| crystal | space group | system | method | remark | result |
|---|---|---|---|---|---|
| CoCu | P3m1, #156 | iron substituting for cobalt (FeCo) (site 4 of 4), doped with 6.25% iron | PBEsol | - | electronic density of states near the Fermi level (within about 0.4 eV) 0.729 states/eV per atom; spin polarization P close to the Fermi level -44.64 %; cell spin magnetic moment 26.08 Bohr magnetons; maximum atom-resolved spin moment 2.494 Bohr magnetons |
| LaCu2O4 | I41/a | - | PBEsol | - | electronic density of states near the Fermi level (within about 0.4 eV) 0.397 states/eV per atom; spin polarization P close to the Fermi level 10.06 %; maximum atom-resolved spin moment 0.233 Bohr magnetons |
| Cu₃SbS₄ | Pmn2₁, #31 | - | OFR2 | - | electronic density of states near the Fermi level (within about 0.4 eV) 0.263 states/eV per atom |
| alpha-Sr2VO4 | I4/mmm | In substituting for V, 1 in 5 | vdW-DF2 | - | electronic density of states near the Fermi level (within about 0.4 eV) 0.250 states/eV per atom; spin polarization P close to the Fermi level 71.87 %; cell spin magnetic moment 2.981 Bohr magnetons; maximum atom-resolved spin moment 0.682 Bohr magnetons |
| Zr₂PbO₂ | I4/mmm, #139 | - | r2SCAN | - | electronic density of states near the Fermi level (within about 0.4 eV) 0.425 states/eV per atom |
| Be₃Nb | R3̄m, #166 | - | PBEsol | - | electronic density of states near the Fermi level (within about 0.4 eV) 0.332 states/eV per atom |
| YRhPdIn | F4̄3m, #216 | neutral indium on the rhodium site (InRh), cell size N_atoms = 32 | N12 | - | electronic density of states near the Fermi level (within about 0.4 eV) 0.570 states/eV per atom |
| Ta₃Nb₅C₆Si₂ | P3m1, #156 | - | r2SCAN-L | doubtful | electronic density of states near the Fermi level (within about 0.4 eV) 0.394 states/eV per atom |
| Sr₂Au₄Ge₃Sb | C222, #21 | - | HSE06 | - | electronic density of states near the Fermi level (within about 0.4 eV) 0.318 states/eV per atom |
| quadruple perovskite YFe4Cu3O12 | Im-3 | neutral Fe vacancy, 40-atom cell | r2SCAN+rVV10 | - | electronic density of states near the Fermi level (within about 0.4 eV) 0.242 states/eV per atom; spin polarization P close to the Fermi level -17.66 %; cell spin magnetic moment 21.28 Bohr magnetons; maximum atom-resolved spin moment 3.708 Bohr magnetons |
| Zr2PtSi2Ge | Pmn21 | - | PBEsol | - | electronic density of states near the Fermi level (within about 0.4 eV) 0.360 states/eV per atom; VRH shear modulus G 68.05 GPa; VRH-averaged elastic modulus E 178.9 GPa; ν (Hill average) 0.315; v_L (polycrystal) 5.427 km s⁻¹; isotropic aggregate V_S 2.823 km s⁻¹ |
| Ba₂MgBiO₆ | Fm3̄m, #225 | neutral barium-site vacancy (VBa), cell size N_atoms = 30 | PBEsol | - | electronic density of states near the Fermi level (within about 0.4 eV) 0.870 states/eV per atom |
| YZn2Al2 | I4/mmm | In substituting for Al, 1 in 10 | HSE06 | - | electronic density of states near the Fermi level (within about 0.4 eV) 0.222 states/eV per atom |
| AlB2-type titanium diboride | - | tin substituting for titanium (SnTi), site fraction 1/8 | r2SCAN | - | electronic density of states near the Fermi level (within about 0.4 eV) 0.172 states/eV per atom |
| NbRh₂Al | P4/mmm, #123 | - | r2SCAN+SOC | - | electronic density of states near the Fermi level (within about 0.4 eV) 0.509 states/eV per atom |
| Hf₂MnNi₉ | P4/mmm, #123 | neutral manganese on the hafnium site (MnHf), cell size N_atoms = 48 | PBEsol | - | electronic density of states near the Fermi level (within about 0.4 eV) 0.826 states/eV per atom; spin polarization P close to the Fermi level 17.54 %; cell spin magnetic moment 21.33 Bohr magnetons; maximum atom-resolved spin moment 3.329 Bohr magnetons |
| RuN₂ (ruthenium dinitride) | Pnnm, #58 | - | HSE06 | - | electronic density of states near the Fermi level (within about 0.4 eV) 0.246 states/eV per atom |
| Ca3La5 | P4/mmm | neutral Ca vacancy (next to 12 Ca), 32-atom cell | MS-PBEl | - | electronic density of states near the Fermi level (within about 0.4 eV) 1.464 states/eV per atom |
| Ni₄PdAl₃ | P4/mmm, #123 | - | PBEsol | - | electronic density of states near the Fermi level (within about 0.4 eV) 0.420 states/eV per atom |
| HgSbP | P3m1, #156 | sulfur substituting for phosphorus (SP), site fraction 1/24 | PBEsol | - | electronic density of states near the Fermi level (within about 0.4 eV) 0.331 states/eV per atom |
| B2 cobalt aluminide | Pm3̄m, #221 | molybdenum substituting for cobalt (MoCo), site fraction 1/16 | LDA | - | electronic density of states near the Fermi level (within about 0.4 eV) 0.553 states/eV per atom |
| La₅Sn₃Br | P6₃/mcm, #193 | neutral tin-site vacancy (VSn), cell size N_atoms = 36 | optPBE-vdW | - | electronic density of states near the Fermi level (within about 0.4 eV) 0.932 states/eV per atom |
| VCo₅Cu₂ | I4/mmm, #139 | - | BEEF-vdW | doubtful | electronic density of states near the Fermi level (within about 0.4 eV) 1.212 states/eV per atom; spin polarization P close to the Fermi level -54.46 %; maximum atom-resolved spin moment 1.345 Bohr magnetons |
| Ru₂NiCuAl₄ | Pmmm, #47 | - | BLYP | - | electronic density of states near the Fermi level (within about 0.4 eV) 0.294 states/eV per atom |
| La2Ni3Zn5 | P-4m2 | - | r2SCAN | - | electronic density of states near the Fermi level (within about 0.4 eV) 0.643 states/eV per atom |
| In₂CuCl₂Br₂ | I4/mmm, #139 | - | OFR2 | - | electronic density of states near the Fermi level (within about 0.4 eV) 0.481 states/eV per atom |
| MgSc₆Cu₅ | Cmmm, #65 | - | HSE06 | - | electronic density of states near the Fermi level (within about 0.4 eV) 0.570 states/eV per atom |
| AgSnBi | F4̄3m, #216 | neutral native tin interstitial (Snᵢ), cell size N_atoms = 24 | PBEsol | - | electronic density of states near the Fermi level (within about 0.4 eV) 0.381 states/eV per atom |
| TiCr₂Mn | F4̄3m, #216 | neutral chromium on the titanium site (CrTi), cell size N_atoms = 32 | HISS | - | electronic density of states near the Fermi level (within about 0.4 eV) 0.533 states/eV per atom |
| Ca₅AuZn₄ | P4/mmm, #123 | strontium substituting for calcium (SrCa) (site 2 of 3), doped with 10% strontium | vdW-DF-C09 | - | electronic density of states near the Fermi level (within about 0.4 eV) 0.678 states/eV per atom |
| Ag₄Cu₃Al | R3m, #160 | gold substituting for silver (AuAg) (site 1 of 4), site fraction 1/16 | r2SCAN | - | electronic density of states near the Fermi level (within about 0.4 eV) 0.272 states/eV per atom |
| HfTiGa2 | P4/mmm | W substituting for Hf, 1 in 8 | PBEsol | - | electronic density of states near the Fermi level (within about 0.4 eV) 0.632 states/eV per atom |